First-principles data

SnZrSi2O7 (C2) / DFT (r2SCAN) / number of electrons in occupied 3p states per Si atom: 0.9 / barycentre of the filled part of the Si 3p band referenced to the valence band edge Ev: -5.78 eV / number of electrons in occupied 2p states per O atom: 5.1 / barycentre of the filled part of the O 2p band referenced to the valence band edge Ev: -4.10 eV
ZnAu2Br4 (I-42m) / r²SCAN+rVV10 shifted to the HSE06 gap / theoretical blueshift of the absorption onset from the bandgap: 0.02 eV / E_onset (direct absorption, α = 10/μm): 3.63 eV / direct optical absorption coefficient α at λ = 589 nm: 3.0 per μm / maximum theoretical PV efficiency for a 0.5-micrometer-thick absorber (direct absorption only): 23.7 %
Pd6Zn5 (Immm) / DFT (r2SCAN) / number of electrons in occupied 4d states per Pd atom: 9.6 / EF-referenced center of mass of the occupied Pd 4d partial DOS: -3.20 eV / number of electrons in occupied 3d states per Zn atom: 10 / EF-referenced center of mass of the occupied Zn 3d partial DOS: -7.48 eV
InPt6Ba2Si (C2/m) / DFT (r2SCAN) / CIELAB lightness L*: 77 / color coordinate a*: 0.00 / CIELAB b* (+ yellow, − blue): -1 / metric chroma C*ab: 1
BaPuTi2O6 (P4/mmm) / r²SCAN+U / unscreened free-electron (Drude) plasma energy: 2.37 eV / first (lowest) plasmon energy: 1.22 eV / extent of the optically clear region above the plasmon energy: 0.29 eV / opaque-surface solar absorptance α_sol: 77 % / visible light transmittance of a 10 nm film: 89 % / average interband dielectric loss factor ε″ over the 800–2500 nm band: 2.2
CuKRb2O2 (Pnnm) / DFT (r2SCAN) / electric field gradient Vzz at Rb: 7.72 ×10²¹ V/m² / Rb-site field-gradient asymmetry parameter: 0.82 / absolute value of eQV_zz/h at the rubidium nucleus: 24.9 MHz / highest Rb NQR frequency: 13.8 MHz / electric field gradient Vzz at K: 6.65 ×10²¹ V/m² / K-site field-gradient asymmetry parameter: 0.31
ZnCo2Y2 (C2/c) / DFT (r2SCAN) / maximum spin moment within an atomic sphere: 1.12 μB / splitting between spin-up and spin-down bands averaged over the top 1 eV of filled states: 0.068 eV / avg. spin splitting (CBM to CBM + 1 eV): 0.11 eV / maximal spin polarization P of the charge current: 16 % / energy by which the best altermagnetic configuration is favored over the best non-altermagnetic one: 1.3 meV per magnetic atom
Ga5CuZr (P4/mmm) / DFT (r2SCAN) / absolute value of eQV_zz/h at the copper nucleus: 7.58 MHz / highest Cu NQR frequency: 3.79 MHz
AgPt4Ba2Ge3 (P-4m2) / DFT (r2SCAN) / density of states at the Fermi level with spin-orbit coupling: 0.53 per eV per atom
NpFePbO6 (P-31c) / r²SCAN+U / theoretical energy band gap: 0.85 eV
Rh3Y7 (P63mc) / DFT (r2SCAN) / heat of formation: -0.61 eV/atom
Ir3BaSi7 (R-3c) / DFT (r2SCAN) / theoretical energy band gap: 0.00 eV
Ir2Rh4Fe3 (C2/m) / DFT (r2SCAN) / mean net atomic charge of Fe from Bader analysis: 0.69 e / mean net atomic charge of Rh from Bader analysis: -0.27 e / mean net atomic charge of Ir from Bader analysis: -0.50 e
Co5GdP3 (Pnma), 155Gd Mössbauer effect / DFT (r2SCAN) / Gd isomer shift relative to the SmPd3 source: 0.50 mm/s / gadolinium nuclear quadrupole coupling e²Qq: -1.41 mm/s / electric field gradient Vzz at Gd: -3.20 ×10²¹ V/m² / Gd-site field-gradient asymmetry parameter: 0.86
Sc6Zn2CN (Fm-3m) / DFT (r2SCAN) / bulk modulus B: 106 GPa
Ta2Sr4O9 (P-3c1) / DFT (r2SCAN) / number of electrons in occupied 5d states per Ta atom: 2.4 / barycentre of the filled part of the Ta 5d band referenced to the valence band edge Ev: -3.17 eV / number of electrons in occupied 2p states per O atom: 5.1 / barycentre of the filled part of the O 2p band referenced to the valence band edge Ev: -1.80 eV
FeMn7Ca3Sr5O24 (Cm) / r²SCAN+U / saturation magnetization: 0.19 T / electron spin polarisation at εF: 52 %
Ga3RuLa3Ge2 (P-62m) / DFT (r2SCAN) / real dielectric function ε1(633 nm): 15 / ε2 at 633 nm: 23
Zn5AgPt4 (P4/mmm) / DFT (r2SCAN) / average volume of platinum atoms by Bader partitioning: 18.3 Å³ / average volume of silver atoms by Bader partitioning: 17.8 Å³ / average volume of zinc atoms by Bader partitioning: 10.8 Å³
Ba2GeSe2S2 (P21/m) / r²SCAN+rVV10 / CBM effective mass: 0.64 m₀
C9H12N2O5 (C2) / r²SCAN+rVV10 / number of electrons in occupied 2p states per C atom: 2.5 / barycentre of the filled part of the C 2p band referenced to the valence band edge Ev: -5.79 eV / number of electrons in occupied 1s states per H atom: 0.6 / barycentre of the filled part of the H 1s band referenced to the valence band edge Ev: -6.61 eV / number of electrons in occupied 2p states per O atom: 4.7 / barycentre of the filled part of the O 2p band referenced to the valence band edge Ev: -4.27 eV
PdIrCo2 (P4/mmm) / DFT (r2SCAN) / theoretical fundamental gap including spin–orbit effects: 0.00 eV
Co2Ho3Ge3 (Cmcm) / DFT (r2SCAN) / nearest-neighbour Co–Ge distance: 2.37 Å / nearest-neighbour Ho–Ge distance: 2.89 Å
PtAgIO6 (P-31c) / DFT (r2SCAN) / V/N: 13.3 Å3/atom